Compound  Method  Remark  Result
amorphous Sb40As21Si9Se30  r2SCAN with HSE06's shift  a learned potential made the glass  index of refraction (n) for 1550 nm light 4.229
In₀.₆₉Sn₀.₂₁Ge₀.₁O₁.₆₅₅ glass  r2SCAN  a learned potential made the glass  total dielectric constant (electronic + ionic) 14.7